Calculated properties

Compound, Space group, Case, Functional, Result
FeMnNaF₆, P4₂nm, -, r²SCAN+U, calculated least direct gap 2.16 eV
Ra2LaTaO6, I4/m, -, DFT-HSE06, volume 16.6 Å³/atom
Cu₂NaGeO₄, I-42m, -, DFT-r2SCAN, shear modulus 43 GPa; Young's modulus 114 GPa
Hg₂CuAsSe₄, Cm, -, r²SCAN+rVV10, energy above competing phases 32 meV/atom
PdO (palladium oxide), Fm-3m, -, "r²SCAN linear response, mean field", mean-field Néel temperature by linear response 990 K
CrScS₃, R-3, -, DFT-r2SCAN, volume 19.1 Å³/atom
LiTiCu4, F-43m, -, DFT-r2SCAN, net magnetic moment 0.00 μB/atom
YBr (yttrium monobromide), P4/nmm, -, r²SCAN+rVV10, formation energy -1.38 eV/atom
Ta2Os5CuB2, P4/mbm, -, DFT-PBE, volume 13.1 Å³/atom
CeFeSiH, P4/nmm, -, DFT-r2SCAN, largest atomic moment 2.41 μB; magnetisation 0.00 T; size of the spin polarisation at Fermi level 0.0 %; lead of parallel spins over the best other order -48 meV per magnetic atom
CaRh3Si2, Imma, no spin, DFT-r2SCAN, bulk modulus 166 GPa
TiNBr, Pca21, -, HSE06+D3, net magnetic moment 0.00 μB/atom